Simulation summary

1. LaAu$_{4}$As [F$\bar{4}$3m]: r2SCAN meta-GGA N_5d(E$_{F}$) of La in states/(eV·La atom) 0.076, N_4f(E$_{F}$) of La in states/(eV·La atom) 0.011, N_5d(E$_{F}$) of Au in states/(eV·Au atom) 0.007, N_4s(E$_{F}$) of As in states/(eV·As atom) 0.003, N_4p(E$_{F}$) of As in states/(eV·As atom) 0.095
2. Ca$_{6}$Pt$_{5}$ [Immm]: r2SCAN meta-GGA N_3d(E$_{F}$) of Ca in states/(eV·Ca atom) 0.20, N_5d(E$_{F}$) of Pt in states/(eV·Pt atom) 0.10
3. Ca$_{2}$RhN$_{2}$ [I4/mmm]: r2SCAN meta-GGA N_3d(E$_{F}$) of Ca in states/(eV·Ca atom) 0.20, N_4d(E$_{F}$) of Rh in states/(eV·Rh atom) 1.14, N_2p(E$_{F}$) of N in states/(eV·N atom) 0.54
4. Y$_{2}$Rh$_{3}$Sn$_{5}$ [Cmc2$_{1}$]: r2SCAN meta-GGA N_4d(E$_{F}$) of Y in states/(eV·Y atom) 0.48, N_4d(E$_{F}$) of Rh in states/(eV·Rh atom) 0.37, N_5s(E$_{F}$) of Sn in states/(eV·Sn atom) 0.040, N_5p(E$_{F}$) of Sn in states/(eV·Sn atom) 0.29
5. La$_{3}$Ni$_{2}$Ru [P4/mmm]: r2SCAN meta-GGA N_5d(E$_{F}$) of La in states/(eV·La atom) 0.43, N_4f(E$_{F}$) of La in states/(eV·La atom) 0.053, N_3d(E$_{F}$) of Ni in states/(eV·Ni atom) 0.29, N_4d(E$_{F}$) of Ru in states/(eV·Ru atom) 0.39
6. V4SiC2 [Cmcm]: r2SCAN meta-GGA N_3d(E$_{F}$) of V in states/(eV·V atom) 0.85, N_3p(E$_{F}$) of Si in states/(eV·Si atom) 0.071, N_2p(E$_{F}$) of C in states/(eV·C atom) 0.051
7. MnRhPt$_{6}$ [P4/mmm]: r2SCAN meta-GGA N_3d(E$_{F}$) of Mn in states/(eV·Mn atom) 0.22, N_4d(E$_{F}$) of Rh in states/(eV·Rh atom) 2.19, N_5d(E$_{F}$) of Pt in states/(eV·Pt atom) 1.21
8. Ca2AuBi [P4/mmm]: r2SCAN+rVV10 N_3d(E$_{F}$) of Ca in states/(eV·Ca atom) 0.29, N_5d(E$_{F}$) of Au in states/(eV·Au atom) 0.030, N_6s(E$_{F}$) of Bi in states/(eV·Bi atom) 0.024, N_6p(E$_{F}$) of Bi in states/(eV·Bi atom) 0.42